Calculations on the (110) surface of Sc3Pd2Zn (P4/mmm) (9.3 Å film) with r2SCAN+SOC yield a work function of 3.6 eV.